Within CCSD(T)//ωB97X-D3(BJ), the gas-phase ion-pair formation e⁻ + AlCl(NEtMe) → AlCl⁻ + NEtMe⁺ (rearranged) + e⁻ (remark: not checked against measurements) is found to have a thermochemical threshold energy at 0 K of 6.97 eV. the gas-phase dissociative ionization e⁻ + tBuNHNH2 → tBu⁺ + N2H3 + 2 e⁻ (parent molecule: tert-butylhydrazine) was studied in PBE0-D3(BJ)//ωB97X-D3(BJ), where its thermochemical threshold energy at 0 K equals 9.23 eV. Within B2GP-PLYP-D3(BJ)//ωB97X-D3(BJ), the gas-phase dissociative electron attachment e⁻ + BMe3(AsH3) → BMe2(AsH3)⁻ (rearranged) + CH3 (remark: not checked against measurements) is found to have a thermochemical threshold energy at 0 K of 0.51 eV. electron attachment to an isolated SiF(OH) molecule with dissociation into neutral SiF and the OH⁻ anion was studied in ωB97M-V//ωB97X-D3(BJ) (remark: not checked against measurements), where its thermochemical threshold energy at 0 K equals 3.85 eV. the reaction ScCl3(AsH3)(g) + e⁻ → ScCl2(AsH3)⁺(g) + Cl(g) + 2e⁻ was studied in r2SCAN-D4//ωB97X-D3(BJ) (remark: not checked against measurements), where its thermochemical threshold energy at 0 K equals 11.53 eV. the gas-phase dissociative ionization e⁻ + Ta(NtBu)H → TaH⁺ + NtBu + 2 e⁻ was studied in B2GP-PLYP-D3(BJ)//ωB97X-D3(BJ) (remark: not checked against measurements; a ground state's spin is unsure; lacks the spin-orbit correction), where its thermochemical threshold energy at 0 K equals 13.54 eV. Within B2GP-PLYP-D3(BJ)//ωB97X-D3(BJ), the gas-phase dissociative ionization e⁻ + WOCl4(PMe3) → WCl4(PMe3)⁺ + O + 2 e⁻ (remark: not checked against measurements) is found to have a thermochemical threshold energy at 0 K of 13.11 eV. the reaction ZrCl(NH2)2(g) + e⁻ → Zr(NH2)2⁺(g) + Cl(g) + 2e⁻ was studied in CCSD(T)//ωB97X-D3(BJ) (remark: not checked against measurements), where its thermochemical threshold energy at 0 K equals 11.51 eV. Within B2GP-PLYP-D3(BJ)//ωB97X-D3(BJ), the gas-phase dissociative electron attachment e⁻ + HfCp2H → HfCpH + Cp⁻ (remark: not checked against measurements; a ground state's spin is unsure; a structure keeps a stray imaginary mode) is found to have a thermochemical threshold energy at 0 K of 3.24 eV. Within r2SCAN-D4//ωB97X-D3(BJ), the gas-phase dissociative electron attachment e⁻ + Sb(SiMe3) → Sb⁻ + SiMe3 (remark: not checked against measurements) is found to have a thermochemical threshold energy at 0 K of 1.18 eV. Within PBE0-D3(BJ)//ωB97X-D3(BJ), the gas-phase dissociative electron attachment e⁻ + Si(OMe)3(OAc) → Si(OMe)2(OAc)⁻ (rearranged) + OCH3 (remark: not checked against measurements) is found to have a thermochemical threshold energy at 0 K of 3.21 eV. Within r2SCAN-D4//ωB97X-D3(BJ), the gas-phase dissociative ionization e⁻ + TaOCl → TaCl + O⁺ + 2 e⁻ (remark: not checked against measurements; a ground state's spin is unsure; lacks the spin-orbit correction) is found to have a thermochemical threshold energy at 0 K of 22.33 eV.